Crystal  System  Method  Remark  Result
gas-phase reaction Hf(NMe2)3(dmae) → Hf(NMe2)3 + dmae  dmae: 2-dimethylaminoethoxo  a collision-limit estimate on ωB97M(2)//PBE0-D3(BJ)  not checked against measurements  upper-limit estimate of log10(k_∞ / s⁻¹) at T = 200 °C -39.2; upper-limit estimate of log10(k_∞ / s⁻¹) at T = 300 °C -28.6; upper-limit estimate of log10(k_∞ / s⁻¹) at T = 400 °C -21.2
gas-phase reaction Mg(acac)2(PMe3) → Mg(acac)2 + PMe3  acac: acetylacetonato  a collision-limit estimate on PBE0-D3(BJ)  not checked against measurements  upper-limit estimate of log10(k_∞ / s⁻¹) at T = 200 °C 12.7
gas-phase reaction ReO3(NEtMe) → ReO3 + NEtMe  -  a collision-limit estimate on CCSD(T)//PBE0-D3(BJ)  not checked against measurements  upper-limit estimate of log10(k_∞ / s⁻¹) at T = 200 °C -19.6; upper-limit estimate of log10(k_∞ / s⁻¹) at T = 300 °C -12.8; upper-limit estimate of log10(k_∞ / s⁻¹) at T = 400 °C -8.0
gas-phase reaction MoOBr4 → MoOBr3 + Br  -  a collision-limit estimate on ωB97M-V//PBE0-D3(BJ)  not checked against measurements; unsure, as CCSD(T) disagrees  upper-limit estimate of log10(k_∞ / s⁻¹) at T = 200 °C 6.7; upper-limit estimate of log10(k_∞ / s⁻¹) at T = 300 °C 8.6; upper-limit estimate of log10(k_∞ / s⁻¹) at T = 400 °C 9.9